Simulation summary

| compound | symmetry | case | functional | remark | ionisation energy [eV] |
|---|---|---|---|---|---|
| RbO4I | I41/a | (001) surface, 9.7 Å film | r2SCAN | - | 8.05 |
| LaSbP2 | Cm | (010) surface, 15.9 Å film | PBEsol | - | 4.35 |
| K4HgP2 (11-20) | #166 | film thickness 5.6 Å | PBE0@PBE | - | 2.94 |
| KNaMoO2F4 | P4/nmm | (100) surface, 12.0 Å film | HSE06 | doubtful: the cells may differ in a second way, such as a distortion that only some of them made, so their differences needn't come from the stated change | 8.17 |